DFT results

Cd6Se3TeS2 (P31m)
functional: rSCAN
remark: doubtful: it includes the strain energy of another functional's geometry
Cd2SeTe–Cd2SeS mixing energy (P3m1 endmembers as reference): -3.813 meV atom⁻¹